formula & symmetry & functional & result \\
\hline
Sr6FeTi3O14 & P4mm & r2SCAN+U & mean Bader basin volume (Sr) 16.0 Å³; mean Bader basin volume (Fe) 6.7 Å³; mean Bader basin volume (Ti) 6.6 Å³; mean Bader basin volume (O) 13.2 Å³ \\
Zr$_4$Mo$_2$C$_3$P$_3$ & C2/c, No. 15 & r2SCAN & mean Bader basin volume (Zr) 12.2 Å³; mean Bader basin volume (Mo) 13.4 Å³; mean Bader basin volume (C) 12.9 Å³; mean Bader basin volume (P) 20.1 Å³ \\
FeCo$_2$Pt & I4/mmm, No. 139 & r2SCAN & mean Bader basin volume (Fe) 10.3 Å³; mean Bader basin volume (Co) 10.8 Å³; mean Bader basin volume (Pt) 17.8 Å³ \\
La$_2$ZnTi$_3$O$_{10}$ & I$\bar{4}$m2, No. 119 & r2SCAN & mean Bader basin volume (La) 17.1 Å³; mean Bader basin volume (Zn) 11.4 Å³; mean Bader basin volume (Ti) 6.8 Å³; mean Bader basin volume (O) 13.1 Å³ \\
Au$_6$Ge$_2$Bi & C2/m, No. 12 & r2SCAN & mean Bader basin volume (Au) 21.4 Å³; mean Bader basin volume (Ge) 15.4 Å³; mean Bader basin volume (Bi) 24.3 Å³ \\
CaHf(AsO4)2 & I-4m2 & r2SCAN & mean Bader basin volume (Ca) 10.3 Å³; mean Bader basin volume (Hf) 9.9 Å³; mean Bader basin volume (As) 7.6 Å³; mean Bader basin volume (O) 13.9 Å³ \\
Cs$_2$RaI$_4$ & C2/m, No. 12 & r2SCAN+rVV10 & mean Bader basin volume (Cs) 41.7 Å³; mean Bader basin volume (Ra) 34.1 Å³; mean Bader basin volume (I) 59.7 Å³ \\
TlSr$_4$Al$_2$O$_9$ & I4/mmm, No. 139 & r2SCAN & mean Bader basin volume (Tl) 17.6 Å³; mean Bader basin volume (Sr) 15.4 Å³; mean Bader basin volume (Al) 3.3 Å³; mean Bader basin volume (O) 13.9 Å³ \\
Ba$_6$SbTe$_2$I$_3$ & C2/m, No. 12 & r2SCAN+rVV10 & mean Bader basin volume (Ba) 31.0 Å³; mean Bader basin volume (Sb) 58.1 Å³; mean Bader basin volume (Te) 55.0 Å³; mean Bader basin volume (I) 54.1 Å³ \\
HfPo & P6$_3$/mmc, No. 194 & r2SCAN & mean Bader basin volume (Hf) 18.4 Å³; mean Bader basin volume (Po) 32.4 Å³ \\
RbIn$_3$Br$_6$ & P2$_1$/c, No. 14 & r2SCAN+rVV10 & mean Bader basin volume (Rb) 29.1 Å³; mean Bader basin volume (In) 26.4 Å³; mean Bader basin volume (Br) 38.1 Å³ \\
luberoite (Pt$_5$Se$_4$) & - & r2SCAN & mean Bader basin volume (Pt) 18.5 Å³; mean Bader basin volume (Se) 19.1 Å³ \\
FrHTe & Amm2, No. 38 & r2SCAN+rVV10 & mean Bader basin volume (Fr) 45.6 Å³; mean Bader basin volume (H) 8.8 Å³; mean Bader basin volume (Te) 51.4 Å³ \\
Sr$_2$MgPt$_4$As$_3$ & P$\bar{4}$m2, No. 115 & r2SCAN & mean Bader basin volume (Sr) 17.8 Å³; mean Bader basin volume (Mg) 6.1 Å³; mean Bader basin volume (Pt) 25.2 Å³; mean Bader basin volume (As) 19.2 Å³ \\
LaNiIrSnP & P4/nmm, No. 129 & r2SCAN & mean Bader basin volume (La) 20.6 Å³; mean Bader basin volume (Ni) 13.0 Å³; mean Bader basin volume (Ir) 22.3 Å³; mean Bader basin volume (Sn) 19.6 Å³; mean Bader basin volume (P) 17.8 Å³ \\
AgCu$_3$In$_4$Te$_8$ & P1, No. 1 & r2SCAN+rVV10 & mean Bader basin volume (Ag) 25.0 Å³; mean Bader basin volume (Cu) 17.2 Å³; mean Bader basin volume (In) 24.6 Å³; mean Bader basin volume (Te) 39.5 Å³ \\